DFT results

SnNiSc (F-43m); WC; density of electronic states g(E) within roughly 0.2 eV on either side of the Fermi level: 1.070 states/eV per atom; average Fermi velocity: 2.838 10⁵ m/s
NbF4 (I4/mmm), under uniaxial strain of -2% in the [100] direction; vdW-DF-cx; density of electronic states g(E) within roughly 0.2 eV on either side of the Fermi level: 0.692 states/eV per atom; strain energy: 5.097 meV/atom; σ (uniaxial, tension positive): -6.201 GPa
AlCoTi (I4mm), under uniaxial strain of -1.5% in the [001] direction; MS1; density of electronic states g(E) within roughly 0.2 eV on either side of the Fermi level: 0.953 states/eV per atom; average Fermi velocity: 2.078 10⁵ m/s; strain energy: 0.929 meV/atom; σ (uniaxial, tension positive): -1.416 GPa
In5N3P2 (R-3m); DFT-r2SCAN (remark: doubtful); density of electronic states g(E) within roughly 0.2 eV on either side of the Fermi level: 0.216 states/eV per atom
SnCSi (Imm2), +2.4% equibiaxial strain in (001); TM; density of electronic states g(E) within roughly 0.2 eV on either side of the Fermi level: 0.174 states/eV per atom
CdNi6Ta (P4/mmm), in the TaNi6In lattice; DFT-r2SCAN; density of electronic states g(E) within roughly 0.2 eV on either side of the Fermi level: 0.842 states/eV per atom
GaV2C (R-3m); DFT-HSE06; density of electronic states g(E) within roughly 0.2 eV on either side of the Fermi level: 0.418 states/eV per atom; average Fermi velocity: 4.464 10⁵ m/s
InAgAuPd (I-4m2); DFT-r2SCAN; density of electronic states g(E) within roughly 0.2 eV on either side of the Fermi level: 0.352 states/eV per atom; average Fermi velocity: 10.32 10⁵ m/s
AlAg2 (Cm); DFT-PBEsol; density of electronic states g(E) within roughly 0.2 eV on either side of the Fermi level: 0.279 states/eV per atom
WTi3 (Pm-3n); r2SCAN+SOC; density of electronic states g(E) within roughly 0.2 eV on either side of the Fermi level: 1.951 states/eV per atom
PtTaHfSe6 (P3m1); DFT-HSE06; density of electronic states g(E) within roughly 0.2 eV on either side of the Fermi level: 0.213 states/eV per atom
K3NaN4Br2 (Cm), on the lattice of K3NaN4Cl2; DFT-HSE06; density of electronic states g(E) within roughly 0.2 eV on either side of the Fermi level: 0.295 states/eV per atom
Pt2Ga2Al (P-3m1); GAM; density of electronic states g(E) within roughly 0.2 eV on either side of the Fermi level: 0.196 states/eV per atom
YLaSeS (R3m); LDA (VWN); density of electronic states g(E) within roughly 0.2 eV on either side of the Fermi level: 0.469 states/eV per atom; average Fermi velocity: 4.594 10⁵ m/s
Hf3TiC4 (Pmmm); DFT (LDA); density of electronic states g(E) within roughly 0.2 eV on either side of the Fermi level: 0.148 states/eV per atom
GaZrSc2 (P4/mmm); r2SCAN+SOC; density of electronic states g(E) within roughly 0.2 eV on either side of the Fermi level: 0.868 states/eV per atom; average Fermi velocity: 2.977 10⁵ m/s
YMn2Ga2C (P4/mmm), -1% uniaxial strain along [100]; DFT (LDA); density of electronic states g(E) within roughly 0.2 eV on either side of the Fermi level: 0.662 states/eV per atom; degree of spin polarisation around E_F: -22.59 %; largest local spin magnetic moment μ_spin: 1.030 μB
TaMo7 (Im-3m); DFT-HSE06; density of electronic states g(E) within roughly 0.2 eV on either side of the Fermi level: 0.416 states/eV per atom
Nb2TiN (P4/nmm); DFT-PBEsol; density of electronic states g(E) within roughly 0.2 eV on either side of the Fermi level: 0.732 states/eV per atom
CrNb5 (Cmmm), -2.4% equibiaxial strain in (010); DFT-r2SCAN; density of electronic states g(E) within roughly 0.2 eV on either side of the Fermi level: 1.253 states/eV per atom; strain energy: 7.803 meV/atom; mean in-plane stress (negative in compression): -2.702 GPa
InCoMn2 (P4mm); DFT-HSE06 (remark: doubtful: it relaxed to a cell whose proportions differ from the given one's by over 8%); density of electronic states g(E) within roughly 0.2 eV on either side of the Fermi level: 0.238 states/eV per atom; degree of spin polarisation around E_F: -7.52 %; largest local spin magnetic moment μ_spin: 4.487 μB
Hf5Ga2C3 (R-3m); r2SCAN+SOC; density of electronic states g(E) within roughly 0.2 eV on either side of the Fermi level: 0.219 states/eV per atom
NiAg2W (P4/mmm); DFT-HSE06; density of electronic states g(E) within roughly 0.2 eV on either side of the Fermi level: 0.739 states/eV per atom; average Fermi velocity: 4.084 10⁵ m/s
Zn2NiCo (P4/mmm); DFT (LDA); density of electronic states g(E) within roughly 0.2 eV on either side of the Fermi level: 0.611 states/eV per atom; average Fermi velocity: 3.034 10⁵ m/s